When P21/c-phase ZrO$_{2}$ with 6.25% of cation sites Y, 6.25% of cation sites Sc and 3.12% of O sites vacant to compensate charge (σ = 0, single SQS configuration, Zr$_{28}$Y$_{2}$Sc$_{2}$O$_{62}$) is calculated with r2SCAN+rVV10, the tr(ε^S)/3 (static, relative) is 19.1, the lowest principal static κ at fixed strain is 16.5, the intermediate principal low-frequency dielectric constant at constant strain, ionic plus electronic is 19.5 and the maximum principal static dielectric constant, strain-clamped is 21.2.
We ran r2SCAN+rVV10//rev-vdW-DF2 on the reaction Mo((CH3)3CN)2(N(CH3)2)2* + H* → Mo((CH3)3CN)2(N(CH3)2)* + HN(CH3)2* on Mo(110) precovered with 9.1 H per nm² (1.75 nm² surface supercell) (remark: the same calculation in rev-vdW-DF2 missed its lab check on clean surfaces' barriers; the barrier may be too low, as DFT didn't follow the whole path; DFT didn't follow the whole path) and found that its activation energy E$_{a}$ (reference: reactants adsorbed separately) is 1.52 eV.
We ran LAK + a wind-force scattering model on the hop of a single Mg impurity into an adjacent Rh vacancy in cubic Rh (space group Fm$\bar{3}$m) (jump vector (0, 0.5, 0.5) in fractional coordinates, jump length 2.69 Å) (remark: the same calculation in r2SCAN missed its lab check; its sign is often wrong in transition metals) and found that its wind effective valence times resistivity, K, with the current parallel to the atomic jump (negative sign for a wind force along the electron flow) is 23 μΩ·cm.
We ran r2SCAN-D4//ωB97X-D3(BJ) on the gas-phase dissociative ionization e⁻ + W(SiMe3)F5 → W(SiMe3)F4⁺ + F + 2 e⁻ (remark: not checked against measurements; a ground state's spin is unsure) and found that its thermodynamic energy threshold E$_{thr}$ at 0 K is 12.04 eV.
We ran RPBE//r2SCAN+rVV10 on the reaction SiH3Cl(g) → SiH2Cl* + H* (dissociative adsorption) at two neighbouring rebonded atoms at a step's foot (bare Si and bare Si) on otherwise H-passivated Si(001)-2×1 surface with rebonded SB steps (surface cell area 4.73 nm²) (remark: r2SCAN+rVV10 missed its lab check on barriers; a barrierless path may exist) and found that its E$_{a}$ from the adsorbed state is -0.06 eV, its saddle-point energy relative to the separated reactants is 0.04 eV, its reverse activation energy is 2.06 eV and its overall activation energy, largest rise from any state to a later one is 0.10 eV.
When gas-phase WO(NH$_{2}$)$_{2}$ fragmenting into W(NH$_{2}$)$_{2}$ and atomic oxygen is calculated with B2GP-PLYP-D3(BJ)//ωB97X-D3(BJ) (remark: not checked against measurements; a ground state's spin is unsure), the bond strength (BDE, 0 K) is 8.30 eV.
When dissociative electron attachment to gas-phase AlBr$_{3}$(C$_{2}$H$_{4}$) yielding AlBr$_{2}$(C$_{2}$H$_{4}$)⁻ + Br is calculated with CCSD(T)//ωB97X-D3(BJ) (remark: not checked against measurements), the thermodynamic energy threshold E$_{thr}$ at 0 K is 1.42 eV.
We ran r2SCAN-D4//PBE0-D3(BJ) on gaseous IrF2 and found that its broken-symmetry (BS) doublet energy referenced to the quartet is 36.2 kJ/mol.
When a vacancy of Zr in HfZrO4 (space group Pc) (polar orthorhombic phase, Hf and Zr in alternate (001) planes, charge -3, spin 1/2, about C1 symmetry, nucleus: Zr with 7 O at 2.01 to 2.28 Å, 2.13 Å from the atom with the most spin) is calculated with PBEsol on HSE06 geometries (remark: this charge is never the stable one; the isotropic part is numerically unsure by about 3 MHz; the isotropic part lacks core polarization), the a$_{iso}$(⁹¹Zr) is 9.34 MHz.
We ran ωB97M-V/C-PCM//B3LYP-D4 on Ge-O bond breaking by acid hydrolysis (H$_{3}$O⁺, aqueous) in the Ge(OH)$_{3}$-OGeH$_{3}$ cluster model of GeO$_{2}$ (microsolvated by 3 extra waters, 1 mol/L etchant, associative route) (remark: this method missed its lab check; probably too high, as the hydronium must stay beside the bond) and found that its ΔG$_{RC}$ relative to isolated reactants (T = 25 °C) is 41.4 kJ/mol, its G(TS1) − G(separated reactants) for Ge–O bond formation with H transfer at 25 °C is 37.3 kJ/mol, its G$_{rel}$ of the intermediate (adduct, 25 °C, separated reactants as reference) is 30.6 kJ/mol, its free energy at 25 °C of the transition state TS2 for Ge–O cleavage with 2-fold H transfer relative to the reactants at infinite separation is 71.0 kJ/mol and its Gibbs free energy of the product complex relative to the separated reactants at 25 °C is 47.5 kJ/mol.
We ran r2SCAN+rVV10 on the reaction Hacac → acac* + H* (by O-H scission; Hacac = acetylacetone (enol)) on amorphous Al2O3 with 7.2 OH per nm² (1.11 nm² cell) (remark: this method missed its lab check on barriers; a lower path may exist; one patch of a glass that a learned potential made; the slab has a lower form) and found that its activation barrier relative to the adsorbed state is 1.06 eV and its E$_{TS}$ − E(separated reactants) is -0.38 eV.
When the gas-phase dissociative ionization e⁻ + V(CF3)Cl3 → V(CF3)Cl2⁺ (rearranged) + Cl + 2 e⁻ is calculated with r2SCAN-D4//ωB97X-D3(BJ) (remark: not checked against measurements), the thermodynamic energy threshold E$_{thr}$ at 0 K is 11.21 eV.
We ran LAK on r2SCAN geometries on an O atom (bonded to 3 In; 3.34 Å from the defect) at interstitial H (charge -1; as a hydroxyl; nearest metals Ga at 2.3 Å, Zn at 2.6 Å, In at 2.8 Å, In at 2.8 Å and Zn at 2.9 Å) in amorphous InGaZnO$_{4}$ with a low mass density of 5.53 g cm⁻³ (remark: such values missed their lab check; a learned potential made the glass; it may ionize in a larger cell; metals trap two of the electrons, and in HSE06 such forms are almost never as stable as charge +1; includes a lasting rearrangement of the glass) and found that its ¹⁷O C_Q is 3.52 MHz.
When an O atom (bonded to 1 In and 3 Zn; 2.99 Å from the defect) at an O vacancy (charge 0; the missing O was bonded to 1 Ga and 3 Zn; nearest metals Zn at 1.5 Å, Ga at 1.6 Å, Zn at 2.2 Å, Zn at 2.6 Å and Zn at 2.8 Å) in amorphous multicomponent oxide with In, Ga and Zn cations in a mole ratio of 1:1:4 is calculated with LAK on r2SCAN geometries (remark: such values missed their lab check; a learned potential made the glass; includes a lasting rearrangement of the glass; the sign means little, as η is near 1), the ¹⁷O C_Q is 2.07 MHz.
We ran r2SCAN+rVV10 on a free-standing (001) film of 6 cation layers cut from polar orthorhombic (Pca21) HfO2 (polar axis c, with 2 × (F⁻ added on the positive face and O replaced by F on the negative face) per 26 Å² cell, faces named by its polarization as cut) (remark: not checked against measurements; the film left that phase as it relaxed, and what it became depends on the search) and found that its excess stress per surface in the direction of the 5.01 Å cell edge (positive values tensile) is -0.58 N/m, its excess in-plane normal force per unit width per face perpendicular to the 5.01 Å cell edge (positive in tension) is 1.18 N/m and its abs. excess shear stress (per face, along the 5.01 Å cell axis) is 1.16 N/m.
When Si–N bond rupture upon HF attack on the silicon nitride model compound Si(NH$_{2}$)$_{2}$F-NHSiH$_{3}$ in aqueous media (1 M etchant, 4 more waters treated explicitly, associative channel, distinct from the lowest-lying path found) is calculated with PBE0-D3(BJ)/SMD//B3LYP-D4 (remark: this method missed its lab check; ωB97M-V's Si-N barriers are far below those from measured etch rates), the Gibbs free energy barrier at 25 °C (largest rise from the reactants or any preceding minimum) is 63.4 kJ/mol.